r2SCAN+rVV10 run on clean bixbyite In2O3(111), reaction In* + BCl3(g) → [1 B in In's place]* + InCl3(g) at a top In atom (originally bonded to 5 O), 1.78 nm² surface cell (remark: not checked against measurements) finished: reaction energy of the conversion = 0.10 eV
rev-vdW-DF2//r2SCAN+rVV10 run on bare amorphous HfO2, reaction Hf* + NbF5(g) → [1 Nb in Hf's place, with 1 F adsorbed]* + HfF4(g) at a top Hf atom (originally bonded to 5 O), 1.19 nm² cell (remark: not checked against measurements; one patch of a glass that a learned potential made) finished: reaction energy of the conversion = -1.17 eV
r2SCAN+rVV10 run on bare CoO(100), reaction Co* + WF6(g) → [1 W in Co's place, with 4 F adsorbed]* + CoF2(g) at a top Co atom (originally bonded to 5 O), 1.42 nm² cell (remark: not checked against measurements; the new atom lies far from the old one's site) finished: reaction energy of the conversion = -0.16 eV
r2SCAN+rVV10 run on bare beta-Ga2O3(010), reaction Ga* + BF3(g) → [1 B in Ga's place]* + GaF3(g) at a top Ga atom (originally bonded to 3 O), 1.37 nm² surface cell (remark: not checked against measurements; the surface is metastable, as it has a lower form) finished: reaction energy of the conversion = 0.75 eV
ωB97M-V//r2SCAN+rVV10 run on clean bixbyite Sc2O3(111), reaction Sc* + AlCl3(g) → [1 Al in Sc's place]* + ScCl3(g) at a top Sc atom (originally bonded to 5 O), 1.67 nm² surface cell (remark: not checked against measurements) finished: reaction energy of the conversion = 0.61 eV
rev-vdW-DF2//r2SCAN+rVV10 run on bare α-Al2O3(0001), reaction Al* + TiF4(g) → [1 Ti in Al's place, with 1 F adsorbed]* + AlF3(g) at a top Al atom (originally bonded to 3 O), 1.37 nm² cell (remark: not checked against measurements) finished: reaction energy of the conversion = -0.59 eV
r2SCAN+rVV10 run on bare wurtzite ZnO(10-10), reaction Zn* + TiCl4(g) → [1 Ti in Zn's place, with 2 Cl adsorbed]* + ZnCl2(g) at a top Zn atom (originally bonded to 3 O), 1.34 nm² cell (remark: not checked against measurements) finished: reaction energy of the conversion = -2.59 eV
RPBE//r2SCAN+rVV10 run on ZrO2(-111) (monoclinic phase, bare surface), reaction Zr* + 2 Ga(CH3)3(g) → [2 Ga in Zr's place, with 2 CH3 adsorbed]* + Zr(CH3)4(g) at a top Zr atom (originally bonded to 6 O), 1.33 nm² surface cell (remark: not checked against measurements) finished: reaction energy of the conversion = 4.14 eV
ωB97M-V//r2SCAN+rVV10 run on (100)-oriented MgO with a clean surface, reaction Mg* + SnCl4(g) → [1 Sn in Mg's place, with 2 Cl adsorbed]* + MgCl2(g) at a top Mg atom (originally bonded to 5 O), 1.41 nm² surface cell (remark: not checked against measurements) finished: reaction energy of the conversion = 0.04 eV
RPBE//r2SCAN+rVV10 run on clean (110) facet of rutile-structured TiO2, reaction Ti* + 2 BF3(g) → [2 B in Ti's place, with 2 F adsorbed]* + TiF4(g) at a top Ti atom (originally bonded to 5 O), 1.15 nm² surface cell (remark: not checked against measurements; sensitive to the slab's thickness; the new atom lies far from the old one's site) finished: reaction energy of the conversion = -1.00 eV
rev-vdW-DF2//r2SCAN+rVV10 run on bare α-Fe2O3(01-12), reaction Fe* + NbF5(g) → [1 Nb in Fe's place, with 2 F adsorbed]* + FeF3(g) at a top Fe atom (originally bonded to 5 O), 1.35 nm² cell (remark: not checked against measurements) finished: reaction energy of the conversion = 0.81 eV
HSE06-D3(BJ)//r2SCAN+rVV10 run on bare NiO(100), reaction Ni* + TaCl5(g) → [1 Ta in Ni's place, with 3 Cl adsorbed]* + NiCl2(g) at a top Ni atom (originally bonded to 5 O), 1.38 nm² cell (remark: not checked against measurements) finished: reaction energy of the conversion = -2.42 eV